Computed values

zinc-blende CSi, lanthanum at the silicon position (LaSi), 1 × 10²⁰ cm⁻³ neutral defects, each with 1 unpaired spin / HSE06 (partly with r2SCAN force constants) + T-matrix and Boltzmann transport (remark: the same calculation in r2SCAN missed its lab check; leaves out scattering by the defect's spin or reorientation; may not be converged in the phonon mesh; from a small supercell, whose images affect the defect strongly) / phonon thermal conductivity at 200 K: 182 W/m·K / phonon thermal conductivity at 400 K: 136 W/m·K / phonon thermal conductivity at 600 K: 106 W/m·K
zinc-blende AlAs in F-43m, Sb on Al's site, charge +2, no free-carrier scattering, 1e20 defects/cm³ / r2SCAN + T-matrix and Boltzmann transport (remark: this method missed its lab check on dopants that give free carriers; the defect's scattering is probably a little low) / phonon thermal conductivity at 200 K: 47.7 W/m·K / phonon thermal conductivity at 400 K: 28.6 W/m·K / phonon thermal conductivity at 600 K: 20.9 W/m·K
wurtzite AlN, lanthanum at the aluminum position (LaAl), isotropic average, with 1e20 neutral defects per cm³ / PBEsol (partly with r2SCAN force constants) + T-matrix and Boltzmann transport (remark: the same calculation in r2SCAN missed its lab check; from a small supercell, whose images affect the defect strongly) / phonon thermal conductivity at 200 K: 122 W/m·K / phonon thermal conductivity at 400 K: 82.8 W/m·K / phonon thermal conductivity at 600 K: 62.4 W/m·K
rock-salt MgO, boron at the magnesium position (BMg), neutral, off-center B, 1 unpaired electron, defect concentration 1×10²⁰ cm⁻³ / r2SCAN + T-matrix and Boltzmann transport (remark: this method missed its lab check; leaves out scattering by the defect's spin or reorientation) / phonon thermal conductivity at 200 K: 60.5 W/m·K / phonon thermal conductivity at 400 K: 30.8 W/m·K / phonon thermal conductivity at 600 K: 20.6 W/m·K
cubic diamond (C), substitutional selenium (SeC), neutral point defects, number density 1·10²⁰ cm⁻³ / HSE06 (partly with r2SCAN force constants) + T-matrix and Boltzmann transport (remark: the same calculation in r2SCAN missed its lab check; from a small supercell, whose images affect the defect strongly; rough, as an atom is too loosely held to be harmonic; rough, as it relaxed to another structure than r2SCAN's; that move may be an artifact of one k-point; rough, as its distortion may be an artifact of one k-point) / phonon thermal conductivity at 200 K: 243 W/m·K / phonon thermal conductivity at 400 K: 303 W/m·K / phonon thermal conductivity at 600 K: 317 W/m·K
beta-Ga2O3, nitrogen at the oxygen position (NO), threefold-coordinated O site with two tetrahedral Ga neighbors, -1 charge state, free-carrier scattering neglected, defect concentration 1×10²⁰ cm⁻³, directionally averaged / r2SCAN + T-matrix and Boltzmann transport (remark: this method missed its lab check on dopants that give free carriers; the defect's scattering is probably a little low) / phonon thermal conductivity at 200 K: 30.2 W/m·K / phonon thermal conductivity at 400 K: 13.1 W/m·K / phonon thermal conductivity at 600 K: 8.45 W/m·K
cubic In2O3, vacancy on In's site, indium site of C2 point symmetry, charge q = -3, scattering from mobile carriers omitted, [defect] = 1 × 10²⁶ m⁻³ / r2SCAN + T-matrix and Boltzmann transport (remark: this method missed its lab check on dopants that give free carriers; the defect's scattering is probably a little low; the change in the bonds probably reaches beyond the atoms calculated; a lower structure may have been missed; this charge state may not be the stable one) / phonon thermal conductivity at 200 K: 15.1 W/m·K / phonon thermal conductivity at 400 K: 7.87 W/m·K / phonon thermal conductivity at 600 K: 5.56 W/m·K
cubic BAs in F-43m, interstitial Ta, charge +1, no free-carrier scattering, 1e20 defects/cm³ / HSE06 (partly with r2SCAN force constants) + T-matrix and Boltzmann transport (remark: the same calculation in r2SCAN missed its lab check on dopants that give free carriers; from a small supercell, whose images affect the defect strongly) / phonon thermal conductivity at 200 K: 82.4 W/m·K / phonon thermal conductivity at 400 K: 57.6 W/m·K / phonon thermal conductivity at 600 K: 48.2 W/m·K
hexagonal GaN, zirconium at the gallium position (ZrGa), charge state +1, free-carrier scattering neglected, defect concentration 1 × 10²⁰ cm⁻³, directionally averaged / HSE06 (partly with r2SCAN force constants) + T-matrix and Boltzmann transport (remark: the same calculation in r2SCAN missed its lab check on dopants that give free carriers; the defect's scattering is probably a little low; from a small supercell, whose images affect the defect strongly) / phonon thermal conductivity at 200 K: 225 W/m·K / phonon thermal conductivity at 400 K: 118 W/m·K / phonon thermal conductivity at 600 K: 81.5 W/m·K
Si-I, substitutional tantalum (TaSi), off-centre Ta configuration, q = +1, n_def = 1 × 10^20 cm^-3, phonon–electron scattering omitted / PBEsol (partly with r2SCAN force constants) + T-matrix and Boltzmann transport (remark: the same calculation in r2SCAN missed its lab check on dopants that give free carriers; from a small supercell, whose images affect the defect strongly) / phonon thermal conductivity at 200 K: 53.4 W/m·K / phonon thermal conductivity at 400 K: 32.7 W/m·K / phonon thermal conductivity at 600 K: 24.5 W/m·K
BN in F-43m, interstitial O, charge -2, no free-carrier scattering, 1e20 defects/cm³ / HSE06 (partly with r2SCAN force constants) + T-matrix and Boltzmann transport (remark: the same calculation in r2SCAN missed its lab check on dopants that give free carriers; the defect's scattering is probably a little low) / phonon thermal conductivity at 200 K: 630 W/m·K / phonon thermal conductivity at 400 K: 253 W/m·K / phonon thermal conductivity at 600 K: 204 W/m·K
cubic BP, tin at the phosphorus position (SnP), charge state -1, free-carrier scattering neglected, defect concentration 1 × 10²⁰ cm⁻³ / PBEsol (partly with r2SCAN force constants) + T-matrix and Boltzmann transport (remark: the same calculation in r2SCAN missed its lab check on dopants that give free carriers) / phonon thermal conductivity at 200 K: 225 W/m·K / phonon thermal conductivity at 400 K: 117 W/m·K / phonon thermal conductivity at 600 K: 84.3 W/m·K
zinc-blende GaSb, hydrogen at the antimony position (HSb), 1E20 defects/cm3 of charge -2, H shifted off its lattice site (interstitial-like, adjacent vacancy), phonon scattering by carriers not included / HSE06 (partly with r2SCAN force constants) + T-matrix and Boltzmann transport (remark: the same calculation in r2SCAN missed its lab check on dopants that give free carriers; the defect's scattering is probably a little low; from a small supercell, whose images affect the defect strongly; rough, as an atom is too loosely held to be harmonic) / phonon thermal conductivity at 200 K: 11.5 W/m·K / phonon thermal conductivity at 400 K: 7.73 W/m·K / phonon thermal conductivity at 600 K: 6.03 W/m·K
β-N4Si3 in P6_3/m, selenium at the nitrogen position (SeN), +1 charged defects on the threefold-axis N site (2c), 1×10^20 per cm³, phonon scattering by free carriers not included, mean over crystal directions / HSE06 (partly with r2SCAN force constants) + T-matrix and Boltzmann transport (remark: the same calculation in r2SCAN missed its lab check on dopants that give free carriers; the defect's scattering is probably a little low; this method makes the pure crystal's conductivity far too high) / phonon thermal conductivity at 200 K: 118 W/m·K / phonon thermal conductivity at 400 K: 68.5 W/m·K / phonon thermal conductivity at 600 K: 49.1 W/m·K
zinc-blende InP, sulfur at the phosphorus position (SP), charge state +1, free-carrier scattering neglected, defect concentration 1 × 10²⁰ cm⁻³ / PBEsol (partly with r2SCAN force constants) + T-matrix and Boltzmann transport (remark: the same calculation in r2SCAN missed its lab check on dopants that give free carriers; the defect's scattering is probably a little low) / phonon thermal conductivity at 200 K: 59.7 W/m·K / phonon thermal conductivity at 400 K: 27.2 W/m·K / phonon thermal conductivity at 600 K: 16.1 W/m·K
zinc-blende GeSi in F-43m, Ta on Ge's site, ordered model, charge -1, 2 unpaired electrons, no free-carrier scattering, 1e20 defects/cm³ / HSE06 (partly with r2SCAN force constants) + T-matrix and Boltzmann transport (remark: the same calculation in r2SCAN missed its lab check on dopants that give free carriers; leaves out scattering by the defect's spin or reorientation; from a small supercell, whose images affect the defect strongly; the real, disordered material conducts heat much less well) / phonon thermal conductivity at 200 K: 53.7 W/m·K / phonon thermal conductivity at 400 K: 32.5 W/m·K / phonon thermal conductivity at 600 K: 24.9 W/m·K
diamond-cubic Ge in Fd-3m, hydrogen at an interstitial site (H_i), charge state -1, free-carrier scattering neglected, defect concentration 1 × 10²⁰ cm⁻³ / r2SCAN + T-matrix and Boltzmann transport (remark: this method missed its lab check on dopants that give free carriers) / phonon thermal conductivity at 200 K: 64.2 W/m·K / phonon thermal conductivity at 400 K: 34.1 W/m·K / phonon thermal conductivity at 600 K: 23.3 W/m·K
GaInO4Zn in R3m, selenium at the oxygen position (SeO), ordered cell, site: O, coordination: 1 Ga + 3 Zn, charge: 0, defect conc.: 1E+20 cm-3, directional avg. / PBEsol (partly with r2SCAN force constants) + T-matrix and Boltzmann transport (remark: the same calculation in r2SCAN missed its lab check; the real, disordered material conducts heat much less well) / phonon thermal conductivity at 200 K: 28.6 W/m·K / phonon thermal conductivity at 400 K: 13.2 W/m·K / phonon thermal conductivity at 600 K: 8.67 W/m·K
zinc-blende GaAs in F-43m, H on As's site, charge -2, H relaxed off the site, like an interstitial beside a vacancy, no free-carrier scattering, 1e20 defects/cm³ / r2SCAN + T-matrix and Boltzmann transport (remark: this method missed its lab check on dopants that give free carriers; the defect's scattering is probably a little low; may not be converged in the phonon mesh; rough, as an atom is too loosely held to be harmonic) / phonon thermal conductivity at 200 K: 12.5 W/m·K / phonon thermal conductivity at 400 K: 9.13 W/m·K / phonon thermal conductivity at 600 K: 7.28 W/m·K
zinc-blende GaP, hafnium at the gallium position (HfGa), charge state +1, free-carrier scattering neglected, defect concentration 1 × 10²⁰ cm⁻³ / HSE06 (partly with r2SCAN force constants) + T-matrix and Boltzmann transport (remark: the same calculation in r2SCAN missed its lab check on dopants that give free carriers; the defect's scattering is probably a little low; from a small supercell, whose images affect the defect strongly) / phonon thermal conductivity at 200 K: 45.6 W/m·K / phonon thermal conductivity at 400 K: 25.9 W/m·K / phonon thermal conductivity at 600 K: 18.8 W/m·K
wurtzite BeO, fluorine at the oxygen position (FO), charge state +1, free-carrier scattering neglected, defect concentration 1 × 10²⁰ cm⁻³, directionally averaged / HSE06 (partly with r2SCAN force constants) + T-matrix and Boltzmann transport (remark: the same calculation in r2SCAN missed its lab check on dopants that give free carriers; the defect's scattering is probably a little low) / phonon thermal conductivity at 200 K: 406 W/m·K / phonon thermal conductivity at 400 K: 189 W/m·K / phonon thermal conductivity at 600 K: 124 W/m·K
monoclinic HfO2, lanthanum at the hafnium position (LaHf), charge state -1, free-carrier scattering neglected, defect concentration 1 × 10²⁰ cm⁻³, directionally averaged / r2SCAN + T-matrix and Boltzmann transport (remark: this method missed its lab check on dopants that give free carriers; the defect's scattering is probably a little low; the host's anharmonic force constants fit less well than usual) / phonon thermal conductivity at 200 K: 16.0 W/m·K / phonon thermal conductivity at 400 K: 8.33 W/m·K / phonon thermal conductivity at 600 K: 5.82 W/m·K
wurtzite OZn, lithium at an interstitial site (Li_i), charge state +1, free-carrier scattering neglected, defect concentration 1 × 10²⁰ cm⁻³, directionally averaged / HSE06 (partly with r2SCAN force constants) + T-matrix and Boltzmann transport (remark: the same calculation in r2SCAN missed its lab check on dopants that give free carriers; the defect's scattering is probably a little low) / phonon thermal conductivity at 200 K: 67.0 W/m·K / phonon thermal conductivity at 400 K: 30.7 W/m·K / phonon thermal conductivity at 600 K: 19.4 W/m·K